First-principles data

Compound  Symmetry  Method  Result
Rb2WI2Br4  I4/mmm  r2SCAN+U+rVV10  magnitude of e²qQ/h at the Br site 196 MHz; highest NQR transition frequency for Br 101 MHz
In2Ag3Sr  P6_3/mmc  DFT (r2SCAN)  minimum Ag–In interatomic distance 2.75 angstrom; NN Ag–Ag separation 3.08 angstrom; minimum Sr–In interatomic distance 3.51 angstrom